Crystal	Space group	System	Functional	Remark	Result	experiment
a-SiO$_{2}$ (4.1 OH/nm²)	-	reaction O-H* + Hf(NMe2)4 → O-Hf(NMe2)3* + HNMe2 (Hf(NMe2)4 = tetrakis(dimethylamido)hafnium) at a full inhibitor layer of 1,3-dimethylimidazol-2-ylidene (bound by IMe + H* → C5H9N2*; 0.7 per nm²), cell footprint 1.45 nm², gas pressure set to 10 Pa	transition-state theory on rev-vdW-DF2//r2SCAN+rVV10	not checked against measurements; from a constrained structure, not a true saddle; one patch of a glass that a learned potential made; the slab has a lower form; with estimated vibrations	log10(r$_{net}$ / s⁻¹) per site at 150 °C, competing reactions neglected 0.4; log10(r$_{net}$ / s⁻¹) per site at 250 °C, competing reactions neglected -0.7; log10(r$_{net}$ / s⁻¹) per site at 350 °C, competing reactions neglected -1.4	-
gas-phase reaction BCl2(Me-amd) → BCl2 + Me-amd	-	Me-amd: N,N'-dimethylacetamidinato	a collision-limit estimate on CCSD(T)//PBE0-D3(BJ)	not checked against measurements; the program warned about an electronic state	log₁₀ of the upper-bound high-pressure-limit rate coefficient in s⁻¹ at 200 °C -39.2; log₁₀ of the upper-bound high-pressure-limit rate coefficient in s⁻¹ at 300 °C -28.9; log₁₀ of the upper-bound high-pressure-limit rate coefficient in s⁻¹ at 400 °C -21.7	-
CoSi$_{2}$(111) (bare, Si-Co-Si termination)	-	surface Si atom (bonded to H, 3 Co and 3 Si; level with the adsorbate-free surface's top heavy atom) beside reacted AlHMe2 (split into CH3Al (on Co and Si), H (on Co and Si) and CH3 (on Si)), 0.91 nm⁻² coverage	RPBE ΔSCF on r2SCAN+rVV10 geometries	its lab check passed, but had no case like this; other products may be lower	Si 2p3/2 BE (vs. E$_{F}$, one-point calibration to experiment) 99.06 eV; binding energy offset of the silicon 2p3/2 photoemission peak from the substrate's own peak -0.44 eV	-
hexagonal wurtzite Al$_{0.67}$Sc$_{0.33}$N with 2.08% anion-site As doping	-	zero stress, single Al$_{32}$Sc$_{16}$N$_{47}$As SQS, monodomain state	hybrid DFT (HSE06)	not checked against measurements	C11 307 GPa; C12 148 GPa; C13 127 GPa; C33 216 GPa; C44 101 GPa	-
the third intermediate in the aqueous cleavage of the Si-O bond of Si(OSiH3)3-OH (a cluster model of SiO2) by HF with HCl	-	3 further explicit waters, etchant at 1 mol/L, its parts already together, associative path; at this point: adduct	B3LYP-D4/C-PCM	-	Si(central)–O(leaving) bond length 1.707 Å; new Si–F bond length 1.690 Å; angle between the newly formed bond and the leaving-group bond 89 °	-
wurtzite AlN doped with 8.33% Lu on the cation sites	-	(0001) epitaxial film, biaxial strain of +1%, alloy modelled by one Al$_{44}$Lu$_{4}$N$_{48}$ SQS, spatially uniform P reversal passing through hexagonal BN-like layers	r2SCAN+rVV10	this method missed its lab check; real films switch at far lower fields	theoretical intrinsic coercivity from the steepest slope of the polarization-reversal path, forward 31.5 MV/cm; intrinsic coercive field for backward switching, from the steepest slope of the energy path 31.5 MV/cm	-
monoclinic HfO$_{2}$, space group P21/c, with Y on 3.12% and Nb on 3.12% of cation sites	-	fully relaxed, single Hf$_{30}$YNbO$_{64}$ SQS	r2SCAN+rVV10	-	mass density 9.916 g/cm3; effective polar vibrational mode frequency 343 cm^-1	-
gaseous In(NH2)3	-	name: triamidoindium	binary-encounter-Bethe (BEB) theory on Hartree-Fock orbitals with an ωB97M-V threshold	not checked against measurements	maximum total electron ionization cross section σ$_{max}$ 12.0 Å²; electron impact energy at maximum σ$_{ion}$ 80 eV	-
the reaction CC(O)CHCO* → CHC(C)O* + CO* on Mo(111)	-	-	rev-vdW-DF2	-	breaking C–C bond length in the transition state 1.81 Å; imaginary frequency of the transition state (magnitude, rigid slab) 292 cm^-1; net Bader charge of the adsorbate at the transition state -2.82 e; zero-point energy contribution to the forward activation barrier -0.07 eV	-
cubic Ta	No. 229	jump of one matrix tantalum atom into an adjacent vacant tantalum site, d = 2.86 Å, Δ(x, y, z) = (0.5, 0.5, 0.5) in fractional coordinates	DFT (PBEsol)	not checked against measurements	activation barrier for the jump 0.76 eV	-
an isolated pair of neutral K and Tc atoms	-	lowest electronic state found, relative to the separate atoms	scalar-relativistic Hartree-Fock	not checked against measurements	interatomic potential at 2 Å 4.856 eV; interatomic potential at 2.2 Å 3.079 eV; interatomic potential at 2.4 Å 2.062 eV; interatomic potential at 2.6 Å 1.445 eV	-
amorphous oxide with a metal composition of In:Ga:Zn = 1:1:2	-	O atom (bonded to 1 In and 2 Ga; 2.79 Å from the defect) at an O vacancy holding one H (charge +1; as H on metal; the missing O was bonded to 1 Ga and 2 Zn; nearest metals Ga at 1.8 Å, Zn at 2.0 Å, Zn at 2.5 Å, Zn at 3.5 Å and Zn at 3.7 Å)	DFT (r2SCAN)	not checked against measurements; a learned potential made the glass; without the cell's charged background, about 0.2 eV higher per unit of positive charge; with the core hole its sign may differ	O 1s binding energy shift in the initial-state approximation, relative to the O mean in the pristine film 0.17 eV; defect-induced initial-state shift in the O 1s binding energy of the same atom 0.16 eV	-
Lu-doped layered hexagonal GaN (41.7% of cation sites, layers held flat)	-	fully relaxed, single Ga$_{28}$Lu$_{20}$N$_{48}$ SQS	DFT (PBEsol)	not checked against measurements	energy difference from the wurtzite phase, E − E$_{wurtzite}$ 161.2 meV per formula unit	-
single Na atom on freestanding 1H-WSe$_{2}$ monolayer with two adjacent Se column vacancies (four Se atoms missing)	-	-	r2SCAN+rVV10	not checked against measurements; leaving the opening costs more	through-plane migration barrier across the sheet from the landing site 1.31 eV	-
wurtzite Ga$_{0.75}$Sc$_{0.25}$N doped with 4.17% Y on the cation sites	-	zero stress, single Ga$_{34}$Sc$_{12}$Y$_{2}$N$_{48}$ SQS, monodomain state	hybrid DFT (HSE06)	not checked against measurements	e$_{33}$ 1.64 C/m2; e$_{31}$ -0.51 C/m2; e$_{15}$ -0.27 C/m2; e31,f piezoelectric coefficient of a substrate-clamped film -1.29 C/m2	-
diamond cubic Si	No. 227	Co$_\text{i}$ defect	hybrid DFT (HSE06)	a lower state may be missing; less sure for a partly filled d or f shell; this method missed its lab check	donor level (0/1+) above E$_{v}$ 1.11 eV; donor level (0/1+) below E$_{c}$ 0.03 eV	Si (Fd-3m): defect level above the valence band = 0.31 eV (for Co, donor, assigned to interstitial Co, site assignment unconfirmed)
free pair of neutral lanthanum atoms	-	unrestricted formalism, lowest electronic state obtained	scalar-relativistic ωB97M-V	unlike r2SCAN's	N$_{α}$ − N$_{β}$ at R = 0.4 Å 2; N$_{α}$ − N$_{β}$ at R = 2 Å 0.00; N$_{α}$ − N$_{β}$ at R = 2.6 Å 0.00	-
NH$_{3}$* → NH$_{2}$* + H* on Rh(111) already carrying 7.9 × 10¹⁴ NH/cm²	-	surface cell area 1.01 nm²	rev-vdW-DF2	the layer rearranges into a higher form than its reference, and a lower one may exist	N-H separation at the saddle point for the dissociating bond 1.63 Å; imaginary frequency of the transition state (magnitude, rigid slab) 757 cm^-1; net Bader charge of the adsorbate at the transition state -0.22 e; zero-point energy contribution to the forward activation barrier -0.20 eV	-
gas-phase dissociative electron attachment e⁻ + Si(NEt2)2 → Si(NEt2)⁻ + NEt2	-	-	B2GP-PLYP-D3(BJ)//ωB97X-D3(BJ)	not checked against measurements; a ground state's spin is unsure	thermodynamic energy threshold E$_{thr}$ at 0 K 3.39 eV	-
supported Ta_4 cluster on a single layer of WSe$_{2}$	-	lowest-energy structure found, unreacted with the surface	HSE06+D3(BJ)//r2SCAN+rVV10	the same calculation in r2SCAN+rVV10 missed its lab check; rests on an intact structure that is metastable against reacting with the surface	energy per atom to break the cluster up completely into isolated adatoms on the surface 2.69 eV; E$_{frag}$ (2 + 2 atoms, fragments adsorbed) 5.56 eV	-
α-phase Al$_{2}$O$_{3}$(0001) surface after hydroxylation, with an areal density of bridging OH of 15.3 nm⁻²	-	reaction Ru(dmbd)(CO)3 → Ru(dmbd)(CO)2* + CO (neutral ligand's displacement; dmbd = 2,3-dimethylbutadiene), 1.37 nm² surface cell	r2SCAN+rVV10	not checked against measurements	activation energy from the adsorbed state 1.75 eV; TS energy vs. separated reactants 1.11 eV; backward barrier from the adsorbed products 0.76 eV; energetic span δE, max(E$_{j}$ − E$_{i}$) with state j after state i, desorption included 1.75 eV	-
gaseous 1,3-diisopropyltriazene (Htriaz)	-	C atom (bonded to H, N and 2 C; C-N 1.46 Å, C-C 1.52 to 1.53 Å), free molecule	HSE06 ΔSCF on r2SCAN+rVV10 geometries	-	carbon 1s ionisation energy referred to the vacuum level and calibrated against one measured line 291.74 eV; XPS chemical shift of C 1s vs. C bonded to 4 H in CH$_{4}$(g) 0.90 eV	-
polar Pca2₁ phase of Hf$_{0.25}$Zr$_{0.75}$O$_{2}$ with 6.25 cat.% Ba and compensating vacancies on 3.12% of O sites	-	fully relaxed (zero stress), one Zr$_{23}$Hf$_{7}$Ba$_{2}$O$_{62}$ SQS realization, single ferroelectric domain, Voigt axes 1 ∥ long lattice vector and 3 ∥ P counted from fluorite	DFT (r2SCAN)	not checked against measurements	e$_{33}$ -1.47 C/m2; e$_{31}$ -1.85 C/m2; e$_{32}$ -2.17 C/m2; e$_{15}$ -0.45 C/m2; e$_{24}$ 0.48 C/m2	-
cubic GaP	-	Mo$_\text{Ga}$ defect, N$_{defect}$ = 1e20 cm^-3, charge state -1, free-carrier scattering omitted	PBEsol (partly with r2SCAN force constants) + T-matrix and Boltzmann transport	the same calculation in r2SCAN missed its lab check on dopants that give free carriers; from a small supercell, whose images affect the defect strongly	mean rate of pure mass-difference scattering of phonons by defects at 0.5 THz 0.0016 ns⁻¹; mean rate of pure mass-difference scattering of phonons by defects at 1 THz 0.032 ns⁻¹; mean rate of pure mass-difference scattering of phonons by defects at 1.5 THz 0.24 ns⁻¹; mean rate of pure mass-difference scattering of phonons by defects at 2 THz 1.8 ns⁻¹; mean rate of pure mass-difference scattering of phonons by defects at 3 THz 11 ns⁻¹	-